1. AbA CaC AbA CaC AbA-stacked 5-layer MoSe2, stacking written from the bottom layer up, anion sites capitalized: DFT (LDA) (remark: not checked against measurements) spacing between the facing atomic planes of layers 1 and 2 (from the bottom) 3.042 Å, spacing between the facing atomic planes of layers 2 and 3 (from the bottom) 3.049 Å, spacing between the facing atomic planes of layers 3 and 4 (from the bottom) 3.049 Å, spacing between the facing atomic planes of layers 4 and 5 (from the bottom) 3.042 Å
2. 5L-WS2 in the AbA/BaB/AcA/CbC/BcB stacking configuration, stacking written from the bottom layer up, anion sites capitalized: rev-vdW-DF2 (remark: not checked against measurements) spacing between the facing atomic planes of layers 1 and 2 (from the bottom) 3.056 Å, spacing between the facing atomic planes of layers 2 and 3 (from the bottom) 3.050 Å, spacing between the facing atomic planes of layers 3 and 4 (from the bottom) 3.050 Å, spacing between the facing atomic planes of layers 4 and 5 (from the bottom) 3.056 Å
3. 5-layer stack of WSe2 in AbA CaC BcB CaC AbA stacking, stacking written from the bottom layer up, anion sites capitalized: optB86b-vdW (remark: not checked against measurements) spacing between the facing atomic planes of layers 1 and 2 (from the bottom) 3.197 Å, spacing between the facing atomic planes of layers 2 and 3 (from the bottom) 3.198 Å, spacing between the facing atomic planes of layers 3 and 4 (from the bottom) 3.198 Å, spacing between the facing atomic planes of layers 4 and 5 (from the bottom) 3.197 Å
4. vdW trilayer of MoS2 (AbA, bottom), WS2 (BaB, middle) and MoS2 (AbA, top), stacking listed bottom to top, anions in uppercase, layers strained to a common in-plane lattice constant: optB86b-vdW (remark: not checked against measurements) spacing between the facing atomic planes of layers 1 and 2 (from the bottom) 3.065 Å, spacing between the facing atomic planes of layers 2 and 3 (from the bottom) 3.065 Å
5. 3-layer stack of BN in Ab Bc Ca stacking, stacking written from the bottom layer up, anion sites capitalized: DFT (LDA) (remark: not checked against measurements) spacing between the facing atomic planes of layers 1 and 2 (from the bottom) 3.228 Å, spacing between the facing atomic planes of layers 2 and 3 (from the bottom) 3.228 Å
6. a stack of MoSe2, WSe2 and MoSe2 (bottom to top) in AbA BcB CbC stacking, sites lettered from the bottom, anions in capitals, strained to a common lattice: optB86b-vdW (remark: not checked against measurements) spacing between the facing atomic planes of layers 1 and 2 (from the bottom) 3.186 Å, spacing between the facing atomic planes of layers 2 and 3 (from the bottom) 3.179 Å
7. 3-layer stack of InSe in AbbA BaaB AbbA stacking, stacking written from the bottom layer up, anion sites capitalized: r²SCAN+rVV10 spacing between the facing atomic planes of layers 1 and 2 (from the bottom) 3.163 Å, spacing between the facing atomic planes of layers 2 and 3 (from the bottom) 3.163 Å
8. 3-layer stack of MoSi2N4 in AbBcBbA BcCaCcB CbBaBbC stacking, stacking written from the bottom layer up, anion sites capitalized: rev-vdW-DF2 (remark: not checked against measurements) spacing between the facing atomic planes of layers 1 and 2 (from the bottom) 2.994 Å, spacing between the facing atomic planes of layers 2 and 3 (from the bottom) 2.892 Å